First-principles data

At the DFT-PBE level, the (110) surface of PdPtS2 (Pmm2) (12.1 Å film) shows a computed electronic band gap of 0.21 eV.
At the PW91 level, the (110) surface of tetragonal HfZrN2 (P4/mmm) (6.8 Å film) shows a density of states within about 0.2 eV of the Fermi energy of 0.368 states/eV per atom.
At the DFT-PBE level, the (010) surface of monoclinic Mg4SeTe3 (Cm) (6.8 Å film) shows an ionization potential of 5.77 eV.
At the DFT-PBEsol level, the (11-20) surface of hexagonal WMo2N3 (P-6m2) (7.1 Å film) shows a surface formation energy of 2.27 J/m².
At the PET-OMat-S (machine-learned potential) level, a neutral Zr monovacancy in hexagonal HfZr (P-6m2) (36-atom cell, Zr-rich) shows a formation energy E_f of 2.35 eV.
At the DFT-PBE level, LiNiO2 (I41/amd) shows a density of states within about 0.4 eV of the Fermi energy of 0.376 states/eV per atom.
According to DFT-PBE, the (110) surface of zincblende NbN (6.7 Å film) has a vacuum work function of 4.17 eV. In the lab, NbN (phase not stated) shows a work function of 3.92 eV.
According to DFT-PBE, In3GaPAs3 (R3m) has a unit-cell edge length a of 4.261 angstrom and a cell length c of 41.86 angstrom.
According to PBE+U, LiNbO3-type MnSnO3 (remark: not the ground state; doubtful: the average over energy may be far from the value at the Fermi level itself, and can even change the other way) has a density of states within about 0.4 eV of the Fermi energy of 0.026 states/eV per atom and a spin polarization near EF of 72.24 %.
According to PBE+D3(BJ), the (11-20) surface of trigonal Zn2SeTe (P3m1) (6.3 Å film) has a CBM depth below vacuum of 3.59 eV.
At the AM05 level, Cu substituting for Zn (site 2 of 3) in BeZn3O4 (Cm) (8.33% Cu) shows a computed largest Eg near the Fermi energy of 0.762 eV and a computed ε(lowest unoccupied) − ε(highest occupied) of 0.000 eV.
At the DFT-PBE level, the (110) surface of B1 LiCl (3.6 Å film) shows a CBM depth below vacuum of 1.83 eV.